Calculated properties

La/Nb-codoped HfO$_{2}$ in the antipolar Pbca phase, 6.25 cation% La and 6.25 cation% Nb (lattice-matched to the polar phase's (001) plane under 0% biaxial strain, own minimum-energy orientation, cation disorder from a single Hf$_{28}$La$_{2}$Nb$_{2}$O$_{64}$ SQS) was studied in PBEsol (remark: not checked against measurements), where its relative energy with respect to the ferroelectric Pca2_1 film equals -12.4 meV per formula unit. A large monolayer-high island on the (211) surface of tungsten (No. 229) (unreconstructed, 2D Wulff shape at 0 K from steps along [-111], [01-1] and [0-11], where the [01-1] and [0-11] steps are those of surfaces tilted towards (111) and (100)) was studied in RPBE on rescaled PBEsol geometries (remark: the same calculation in r2SCAN+rVV10 missed its lab check; not converged with the slab's thickness or the k-mesh), where its island aspect ratio (maximum width/minimum width) equals 2.01, its relative contribution of step edges parallel to [-111] to the island perimeter equals 63 %, its proportion of the island's total edge length formed by the [01-1]-oriented step found on faces inclined towards (111) equals 18 % and its proportion of the island's total edge length formed by the [0-11]-oriented step found on faces inclined towards (100) equals 18 %. In diffusion by exchange with a vacancy in nickel disilicide (No. 225) (substitutional on the Si site, paired with V_Si) was studied in PBEsol on r2SCAN geometries (remark: the same calculation in r2SCAN missed its lab check; an upper bound), where its activation energy of diffusion at a fixed vacancy concentration equals 1.08 eV. the aqueous acid hydrolysis with H$_{3}$O⁺ of the Zr–O bond of ZrF$_{3}$–OSi(OH)$_{3}$ (cluster model of Zr silicate) (with 3 extra water molecules treated explicitly, 1 mol L⁻¹ etchant, via hydrolysis) was studied in B3LYP-D4/C-PCM (remark: this method missed its lab check; B3LYP-D4 and ωB97M-V disagree, so the saddle may be misplaced; the metal has fewer neighbors than in many solids, so may react far more easily than its film; the metal may hold too few waters; ωB97M-V's barriers on metals are below measured ones; forms with a further bridge, which can be much lower, were left out), where its Gibbs free energy rise ΔG (25 °C, between the two barrier-defining points of ωB97M-V) equals 49.5 kJ/mol.